DFT results

Within r²SCAN, an Ni atom inserted into amorphous La2Hf2O7 (charge +1, mean over cells) (remark: not checked against measurements; a learned potential made the glass) is found to have an overall barrier to travel 10 Å from the most stable position of 1.32 eV.

The reaction O-HfI3* + H2O → O-HfI2(OH)* + HI (co-reactant's ligand exchange; following O-H* + HfI4 → O-HfI3* + HI; the grafted Hf is bonded to one O and one OH of the surface) on α-cristobalite SiO2(101) with 4.9 Q3 silanols (single Si-OH) per nm² (1.63 nm² cell) was studied in RPBE//r2SCAN+rVV10 (remark: r2SCAN+rVV10 missed its lab check on barriers), where its kinetic barrier, largest minimum-to-TS energy rise equals 1.10 eV, its transition-state energy relative to the separated reactants equals 0.32 eV and its back-reaction barrier (largest minimum-to-saddle climb) equals 0.29 eV.

Within HISS + one-dimensional multiphonon theory with HSE06 coupling, Al on Si's site next to interstitial H in beta-Si3N4 (space group P63/m) (net spin 1 μB at charge -1 and 0 μB at charge -2) (remark: one charge is never the lowest (negative U); it has rearranged away from the named sites; the pair isn't bound at some charges; one vibration describes it poorly; depends on where the coupling is taken; such values missed their lab check badly, and real capture can be far faster) is found to have a direct MPE electron capture cross section at 300 K (initial charge -1) of 5e-21 cm².

The reaction Ti-O + CH3OH → Ti-OCH3 + H-O of one molecule with one Ti-O bond in non-crystalline TiO2 (at one 2.08 Å bond picked for a low transition state, with the attacked Ti bonded to 5 O, and the leaving O to 2 Ti at an angle of 143° to the bond) was studied in PBE0-D3(BJ) on r2SCAN+rVV10 geometries (remark: a learned potential made the glass; the attacked bond doesn't fully break), where its computed Γ-point band gap of the cell at the transition state equals 4.89 eV and its computed Eg(Γ) of the product cell equals 4.44 eV.